First-principles data

Calculations on Ba2Ni2Sn (space group C2/c) with DFT-PBEsol yield a density of states N(E) averaged over approximately E_F ± 0.2 eV of 0.767 states/eV per atom, a shear modulus (VRH average) of 20.19 GPa, a VRH Young's modulus of 53.45 GPa, a ν (Hill average) of 0.324, a speed of sound (longitudinal, polycrystalline) of 3.332 km s⁻¹ and a v_t (polycrystal) of 1.701 km s⁻¹. With r2SCAN+rVV10, we obtain for triclinic C20H8I2Mn2O8S2 (space group P-1, #2) an average electron effective mass of 2.68 m0. With r2SCAN+D3(BJ), we obtain for C18H4F4N4S4 (space group P-1) (at 4.5 GPa) a hole effective mass (harmonic mean over directions) of 1.198 m0. Calculations on rhombohedral CuGePS (space group R3m, #160) (+1.5% shear deformation between [0001] and [1-100]) with rMS-RPBEl yield a density of states N(E) averaged over approximately E_F ± 0.2 eV of 0.043 states/eV per atom.